## monoclinic Ca₂YVO₆ (calcium yttrium vanadium oxide) [P2₁/c]
r²SCAN results
minimum V–O interatomic distance: 1.87 Å
minimum Y–O interatomic distance: 2.22 Å
minimum Ca–O interatomic distance: 2.33 Å

## tetragonal Mg₃Pd₁₂Sb (magnesium palladium antimonide) [P4/mmm]
r²SCAN results
minimum Mg–Pd interatomic distance: 2.77 Å
Pd–Pd nearest-neighbor distance: 2.77 Å
minimum Pd–Sb interatomic distance: 2.81 Å

## orthorhombic intermetallic MgPtAl₂ [Cmcm]
r²SCAN results
minimum Pt–Al interatomic distance: 2.55 Å
minimum Mg–Pt interatomic distance: 2.64 Å

## trigonal SnBaP₂Se₈ [P-3]
r2SCAN+rVV10 results
minimum P–Se interatomic distance: 2.15 Å
minimum Sn–Se interatomic distance: 2.73 Å
minimum Ba–Se interatomic distance: 3.63 Å

## tetragonal intermetallic TaAl₄ [I4/m]
r²SCAN results
Al–Al nearest-neighbor distance: 2.68 Å
minimum Ta–Al interatomic distance: 2.79 Å

## monoclinic intermetallic Ba₈Sr₂Ag [C2/m]
r²SCAN results
minimum Ba–Ag interatomic distance: 3.32 Å
Ba–Ba nearest-neighbor distance: 4.38 Å
Sr–Sr nearest-neighbor distance: 4.40 Å
minimum Ba–Sr interatomic distance: 4.42 Å

## tetragonal intermetallic Nb₂VAu [P4/mmm]
r²SCAN results
minimum Nb–V interatomic distance: 2.70 Å
minimum Nb–Au interatomic distance: 2.88 Å

## Tl3Mg2ZnF9 [P-3m1]
r²SCAN results
minimum Mg–F interatomic distance: 2.03 Å
minimum Zn–F interatomic distance: 2.07 Å
minimum Tl–F interatomic distance: 2.88 Å